Calculated properties

With r²SCAN+rVV10 with HSE06 band edges, we obtain for a Zr dopant on an Al site (Zr_Al) in Al2SbAs (space group P-4m2, no. 115) (alloy with ordered site occupancies) (remark: a further charge may be stable; this method missed its lab check) a maximum stable charge state of 1 e and a lowest stable charge state of 0.00 e.
With r²SCAN+rVV10, we obtain for a polar Pca2_1 Hf0.5Zr0.5O2(001) slab between the O faces of two RuO2(100) electrodes shorted together (8 cation planes thick, ordered alloy, rutile RuO2 strained to fit the film, abrupt single-domain model, polarization counted from cubic fluorite, with 1/2 O removed and 1/2 N added for each outermost cation at its top interface, polarized away from the top interface, planes counted from the interface that the polarization points away from) (remark: not checked against measurements; an electrode reconstructed) a layer-resolved density of states at E_F for cation layer 7 of 0.0023 per eV per cation and a layer-resolved density of states at E_F for cation layer 8 of 0.046 per eV per cation.
With ωB97M-V/C-PCM//B3LYP-D4, we obtain for HCl attack on an AlCl2(H2O)-SbH2 cluster representing AlSb with Al–Sb bond rupture in aqueous medium (3 extra explicit H2O, [preassociated etchant] = 1 M, direct route, no adduct) (remark: this method missed its lab check; the change with temperature is unreliable; the metal has fewer neighbors than in many solids, so may react far more easily than its film; the metal may hold too few waters; ωB97M-V's barriers on metals are below measured ones) a common logarithm of the transition-state theory (TST) rate per bond per second with 1 molar pre-associated etchant at 80 °C of 4.1.
Calculations on CO on Si-terminated tetragonal WSi2(112) with 12.9 preadsorbed O atoms per nm² (supercell area of 1.24 nm²) with rev-vdW-DF2 (remark: this method missed its lab check on clean surfaces; the surface itself rearranges; may include a further rebuilding of the surface) yield an E_ads (negative if bound) of -1.09 eV and a ΔE_ads relative to the clean surface (positive = weaker adsorption) of -0.24 eV.
With GGA-PBEsol, we obtain for Fe 6-atom cluster on α-cristobalite SiO2(101) with 4.9 F per square nanometre (most stable structure located, not reacted with the substrate) (remark: the same calculation in r2SCAN+rVV10 missed its lab check; rests on an intact structure that is metastable against reacting with the surface) an adatom detachment energy (one atom, final state an isolated adatom) of 3.88 eV, an E_frag (4 + 2 atoms, fragments adsorbed) of 4.20 eV and an E_frag (3 + 3 atoms, fragments adsorbed) of 4.66 eV.
With r²SCAN+rVV10, we obtain for the band of the umbrella of CH3 bonded to Al (one mode per cell) at the reacting site before the step Cl* + AlMe2* → AlMe2Cl (earlier: AlMe2Cl monomer dissociates at its bond to Cl) on Rh(111) with no preadsorbed species (1.0 nm² surface cell) (remark: such values missed their lab check in r2SCAN+rVV10) a harmonic wavenumber of 1183 cm-1 and a harmonic frequency with H replaced by D of 930 cm-1.
Calculations on a surface Si atom (bonded to Cl and 2 Ge, and to O of the adsorbate; 2.0 Å below the adsorbate-free surface's top heavy atom) beside reacted RuO4 (split into O2Ru (on Ge and Si), O (on Ge and Si) and O (on Si)) on Si0.5Ge0.5(100)(2×1) surface with one chlorine atom bonded to each end of every dimer (surface concentration Γ = 0.82 nm⁻²) with r²SCAN ΔSCF on r²SCAN+rVV10 geometries (remark: its lab check passed, but had no case like this; one random arrangement of the alloy; other products may be lower) yield a BE(Si 2p3/2) relative to E_vac of the surface prior to adsorption (single-line experimental calibration) of 106.63 eV, a Si 2p3/2 BE shift from the substrate signal of 1.32 eV, a Si 2p3/2 CLS in the initial-state approximation, relative to the substrate peak of 0.71 eV and a final-state component of the Si 2p3/2 CLS (referenced to the substrate line) of 0.61 eV.
With PBEsol ΔSCF on r²SCAN+rVV10 geometries, we obtain for a surface Hf atom (bonded to 6 O, and to N of the adsorbate; 1.5 Å below the adsorbate-free surface's top heavy atom) beside reacted Al(NMe2)3 (turned into C6H19AlN3 (with H from the slab, on Hf and O)) on amorphous HfO2 with 6.7 OH groups/nm² (surface concentration Γ = 0.84 nm⁻²) (remark: its lab check passed, but had no case like this; one small patch, and a learned potential made the glass; other products may be lower; less sure for a transition metal in a compound) a Hf 4f7/2 BE shift from the substrate signal of 0.52 eV.